CdZnGe2O6 in R3, neutral Zn vacancy, supercell size: 40 atoms
functional: GGA-PBEsol
net spin moment of the cell: 2.001 μB
largest spin moment on one atom: 0.122 μB

AlCu in R-3m
functional: GGA-PBE
density of states within about 0.2 eV of the Fermi level: 0.331 states/eV per atom

SnBiSbTe4 in R3m, sheet, 2 layers
functional: optB88-vdW
remark: doubtful
electron affinity: 4.55 eV

D019 MgCd3 in P63/mmc, (0001) surface, 12.6 Å film
functional: r²SCAN
work function: 4.09 eV

bronze-phase titanium dioxide, (100)-oriented surface, 11.6 Å thin film
functional: revPBE
ionization potential: 7.34 eV
measured: TiO2 (phase not stated): ionisation energy 7.3 eV

InGaZnO4 in R3m, (11-20) surface, 4.9 Å film
functional: GGA-PBE
remark: doubtful: it includes the strain energy of another functional's geometry
surface energy: 1.14 J/m²

MoWS4 in C2/m, sheet, 1 layer
functional: GGA-PBE
electron affinity: 4.01 eV

TiVO4 in Pnc2
functional: AM05
remark: doubtful: it includes the strain energy of another functional's geometry
energy of formation: -2.64 eV per atom

MoO3-II in P21/m, sheet, 3 layers
functional: r2SCAN+rVV10
electron affinity: 6.59 eV
measured: MoO3 (Pnma): electron affinity 6.4 eV

Sn2Ge2S4Te3Se, isolated sheet
functional: HSE
remark: doubtful: this k-mesh is coarse for a metal
work function: 5.44 eV

MgZn2Si2GeP6 in Cm
functional: SevenNet-l3i5 (machine-learned potential)
bulk modulus: 59 GPa

3R graphite (carbon), neutral C self-interstitial, 32-atom cell, μi = μi(pure element)
functional: LDA
remark: doubtful: it includes the strain energy of another functional's geometry
defect formation energy: 6.35 eV